DFT results

compound & symmetry & system & theory & result & experiment \\
\hline
SrZrZn$_4$Sb$_4$ & P2/m & +1.5% biaxial strain in the (001) plane & DFT (PBEsol) & average DOS within approximately ±0.2 eV of the Fermi level 0.475 states/eV per atom & - \\
rock-salt TiN & Fm-3m & - & MS2 & elastic tensor component C$_{44}$ 169.2 GPa; ν (Hill average) 0.229; polycrystalline longitudinal elastic wave velocity v$_l$ 10.35 km s⁻¹; polycrystalline transverse sound velocity 6.133 km s⁻¹; Debye temperature from elastic constants 955.3 K & C44 = 170 GPa (cubic), Poisson's ratio = 0.25, longitudinal speed of sound = 9.4 km/s (Brillouin scattering), transverse speed of sound = 5.72 km/s (Brillouin scattering), Debye temperature = 636 K (B1, calorimetric, computed per mole of metal atoms, not per mole of all atoms, low-temperature specific heat) \\